UAu2Sn (R-3m, rhombohedral) by v2-sregTM => magnetic moment 0.00 μB/atom
In2PbFeCl6 (R-3, rhombohedral), -0.8% uniaxial strain along [11-20] by AM05 => magnetic moment 0.40 μB/atom